First-principles data

crystal, symmetry, system, theory, remark, result
Si1 Ti1, #62, "K diffusion by exchange with a vacancy, on Si's site, paired with a vacancy of Si, axes b < c < a", optB86b-vdW on r2SCAN geometries, not checked against measurements; the host rearranges differently round the pair and the lone vacancy; in the lowest pair an atom of Ti has filled the Si vacancy and left its own site empty, binding energy of the solute–vacancy pair (positive values mean binding) 1.62 eV
Fe on Ga's site near the interface of amorphous SiO2 on amorphous InGaZnO4 (model 2), -, 4.1 Å into the amorphous InGaZnO4 from interface 1, HISS, one site in one model; shallow levels aren't counted; includes a wider rearrangement of the stack, preferred charge state for a Fermi level at the valence band top of amorphous InGaZnO4 2 e